Computed values

Task: estimate the r2SCAN result for orthorhombic Pt$_{3}$Sn$_{2}$Sb (#63).
Answer: magnetic moment per atom 0.00 μB/atom

Task: estimate the r2SCAN result for the (011) facet of orthorhombic La$_{2}$(SeO$_{3}$)$_{3}$ (lanthanum selenite) (#62).
Answer: IP 6.98 eV

Q: What does the study of a defect (r²SCAN, against HSE06's band edges, with one trapped carrier's self-interaction removed) give for Ag on Zn's site in Er2ZnS4 (Pnma)?
A: The formation energy of the defect with the Fermi level at mid-gap, under growth conditions that favour it is -0.18 eV and the defect formation energy at mid-gap on the lowest-energy site under the most favorable growth conditions is -0.18 eV.

Q: What does r²SCAN+rVV10 give for a (110)-oriented tetragonal Nb$_{5}$GaSn$_{2}$ surface (#140)?
A: The specific surface energy is 2.18 J/m2.

Q: What does TASK give for AgMg2AlS4 (I-42m)?
A: The theoretical TASK lowest direct band gap minus fundamental band gap is 0.24 eV.

Q: What does r2SCAN give for cubic (NH$_{4}$)$_{2}$NaAlF$_{6}$ (#225)?
A: The ρ is 2.27 g/cc, the signed distance to the hull of all other phases (positive above) is -4 meV atom⁻¹ and the atomization energy per atom is 3.97 eV atom⁻¹.

Q: What does r²SCAN+rVV10 give for rhombohedral KSmTe$_{2}$ (#166)?
A: The mean atomic volume is 36.0 Å³/atom.

Task: estimate the r²SCAN+rVV10 result for Au(TeO3)Br (P-1).
Answer: formation enthalpy -0.62 eV atom⁻¹

Task: estimate the r²SCAN+rVV10 result for orthorhombic BaPd$_{2}$Ga (#59).
Answer: formation enthalpy -0.72 eV atom⁻¹

Q: What does r2SCAN give for orthorhombic GdCoGa$_{2}$ (#65)?
A: The ρ is 8.10 g/cc, the signed distance to the hull of all other phases (positive above) is 49 meV atom⁻¹, the atomization energy per atom is 4.11 eV atom⁻¹ and the N(E$_{F}$) is 0.56 per eV per atom.

Q: What does r2SCAN give for tetragonal YUPt$_{6}$ (#123)?
A: The mean atomic volume is 17.5 Å³/atom.

Task: estimate the PET-MAD result for a (01$\bar{1}$8)-oriented rhombohedral MnNi$_{4}$Ga$_{3}$ surface (#166).
Answer: adsorption energy of intact H$_{2}$ from a machine-learned potential, with geometries optimized by the same potential -0.90 eV

Task: estimate the r2SCAN result for a (102)-oriented orthorhombic LaCoAl$_{4}$ surface (#51) (without spin polarization).
Answer: vacuum work function 3.62 eV

Task: estimate the HSE06 result for triclinic Ca$_{2}$AlTiSi$_{2}$O$_{9}$F (#1).
Answer: theoretical minimum vertical gap between the valence and conduction bands 5.29 eV

Q: What does r2SCAN give for a (010)-oriented orthorhombic YScAl surface (#63)?
A: The vacuum work function is 3.46 eV.

Task: estimate the r2SCAN result for LaYO2(O2) (P21/m).
Answer: modulus of rigidity (G) 56 GPa and Young's modulus 142 GPa